Calculated properties

TiTa3RuCo7 (R3m), Fe substituting for Ru, 1 in 4
functional: PBEsol
substitution energy: -0.12 eV

monoclinic Ta<sub>3</sub>Nb<sub>5</sub>P<sub>8</sub> (Cm), C dopant on a P site (CP) (site 4 of 8), 1 of 16 replaced
functional: HSE06
substitution energy: 2.66 eV

HfZr4NbN6 (P3m1), S substituting for N (site 5 of 6), 1 in 18
functional: r²SCAN+D3(BJ)
substitution energy: 1.72 eV

tetragonal Mg<sub>4</sub>Ag<sub>5</sub>Bi (P4/mmm), Sb dopant on a Bi site (SbBi), 1 of 4 replaced
functional: HSE06
substitution energy: 0.12 eV

tetragonal Y<sub>2</sub>IrRh (P4/mmm), Fe dopant on a Rh site (FeRh), 1 of 8 replaced
functional: r2SCAN
substitution energy: 2.25 eV

monoclinic ZrSn<sub>3</sub>S<sub>4</sub>Se<sub>4</sub> (C2/m), Sb dopant on a S site (SbS) (next to 3 Sn), 1 of 8 replaced
functional: PET-MAD-S 1.6 (machine-learned potential)
substitution energy: 1.55 eV

stannite-type Cu<sub>2</sub>HgSiTe<sub>4</sub>, Zn dopant on a Si site (ZnSi), 1 of 4 replaced
functional: PBEsol
substitution energy: -0.22 eV

HfPt3Se6Te2 (P3m1), P substituting for Se (site 2 of 6), 1 in 18
functional: r²SCAN+D3(BJ)
substitution energy: 0.83 eV

hexagonal MnCuGa (P6<sub>3</sub>/mmc), Fe dopant on a Cu site (FeCu), 1 of 12 replaced
functional: PET-OMat-S (machine-learned potential)
substitution energy: 0.15 eV

trigonal InGa<sub>3</sub>N<sub>4</sub> (P3m1), Sn dopant on a Ga site (SnGa) (site 3 of 6), 1 of 18 replaced
functional: LDA
remark: doubtful: it includes the strain energy of another functional's geometry
substitution energy: 2.33 eV

B-Ta2O5 (C2/c), Cd substituting for Ta, 1 in 8
functional: HSE06
substitution energy: 12.83 eV

orthorhombic Cr<sub>2</sub>WMoC<sub>4</sub> (Pmm2), Ni dopant on a Cr site (NiCr) (site 2 of 2), 1 of 8 replaced
functional: BEEF-vdW
remark: doubtful: it includes the strain energy of another functional's geometry
substitution energy: 2.40 eV

Ag<sub>2</sub>TeI<sub>6</sub>, Sb dopant on a Te site (SbTe) in a sheet, 1 of 4 replaced
functional: r2SCAN
substitution energy: -0.44 eV

MgIn2SnAs4 (I-42m), Pb substituting for In, 1 in 10
functional: MACE-MPA-0 (machine-learned potential)
substitution energy: 0.93 eV

monoclinic Ag<sub>2</sub>SnBiTe<sub>4</sub> (P2/m), Si dopant on a Bi site (SiBi), 1 of 4 replaced
functional: PBEsol
substitution energy: 0.84 eV

L21 TiCu<sub>2</sub>Al, In dopant on an Al site (InAl), 1 of 8 replaced
functional: r2SCAN
substitution energy: 0.74 eV